InBP2 (space group P-4m2), +2% (001) biaxial strain by GGA-PBE (remark: without LO-TO splitting) → highest phonon wavenumber at q = 0 (without LO–TO splitting) 616 cm-1
ScAlIn2N4 (space group P2/m), +1% biaxial strain in the (001) plane by GGA-PBE (remark: without LO-TO splitting) → highest phonon wavenumber at q = 0 (without LO–TO splitting) 604 cm-1